Calculated properties

compound & symmetry & case & method & remark & result \\
\hline
Ag$_{2}$Br$_{6}$Tc & - & substitutional magnesium impurity at the silver site (Mg$_{Ag}$) in a sheet, 1/8 substitution & MS-B86bl & - & work function Φ 5.66 eV \\
CHf$_{8}$N$_{7}$ & #10 & neutral native nitrogen interstitial (N$_{i}$), vs. pure elements, 32 atoms/cell & r2SCAN-L & doubtful: it includes the strain energy of another functional's geometry & defect formation energy 2.23 eV \\
Ga$_{3}$InSSe$_{3}$ & - & neutral selenium vacancy defect (Vac$_{Se}$) (next to 1 Ga and 2 In) in a sheet, 32-atom supercell & HSEsol & doubtful & ionization energy 5.94 eV \\
Ni$_{2}$B (dinickel boride) & #140 & substitutional manganese impurity at the nickel site (Mn$_{Ni}$), 1/16 substitution & HSE06 & doubtful: it includes the strain energy of another functional's geometry & substitution energy E$_{sub}$ -0.10 eV \\
GaIrV(10$\bar{1}$0) surface & #189 & slab thickness = 18.6 Å & PBEsol & - & E$_{surf}$ 2.62 J/m^2 \\
DyPtGa & Pnma & - & PET-OMat-S (machine-learned potential) & - & volume per atom 19.7 A^3/atom \\
tetragonal cesium superoxide(001) surface & - & slab thickness = 14.3 Å & rev-vdW-DF2 & - & mean density of states in a window of roughly ±0.2 eV centred on E$_{F}$ 2.359 states/eV per atom \\
CoCu$_{2}$Zr & #139 & - & PBEsol & - & Debye temperature from elastic constants 343.8 K \\